Compound	System	Method	Remark	log10 of the Mo(110)/SiO2 uptake rate ratio at 150 °C	log10 of the Mo(110)/SiO2 uptake rate ratio at 250 °C
bare Mo(110) versus amorphous SiO2 with 4.1 OH per nm²	initial uptake of bis(tert-butylimido)bis(dimethylamido)molybdenum after the inhibitor (dimethylamino)trimethylsilane (100 Pa; a layer with a one-molecule gap in each cell wherever it stays), precursor at 10 Pa	transition-state theory on r2SCAN+rVV10 (no better than guessing on published processes)	this method missed its lab check on sticking probabilities; first steps on ideal surfaces, not a film's selectivity; one patch of a glass that a learned potential made; the slab has a lower form; this approach missed its lab check on selectivity; uptake on Mo(110) may be too high; uptake on SiO2 is rough	2.8	3.9